At the HSE06 hybrid DFT level, H_i near the Si₃N₄/Al₀.₂₅Ga₀.₇₅N interface, both polar faces of Al₀.₂₅Ga₀.₇₅N (3.6 Å into the Al0.25Ga0.75N from interface 1, the metal face, (0001), of Al0.25Ga0.75N against Si3N4, bonded to 1 N at charge +1, bonded to 1 Al + 2 Ga at charge -1) (remark: one site in one model; a metastable level; the H stays a proton, with its electrons on the stack's own atoms; this method missed its lab check) shows a Fermi level position above the Al₀.₂₅Ga₀.₇₅N VBM where the stable charge state changes between +1 and 0 of 3.43 eV, a (+1/0) charge transition level below the CBM of Al₀.₂₅Ga₀.₇₅N of 0.29 eV, a Fermi level above the amorphous Si₃N₄ VBM at which charge states +1 and 0 have equal formation energy of 2.64 eV and a (+1/0) charge transition level below the CBM of amorphous Si₃N₄ of 1.81 eV.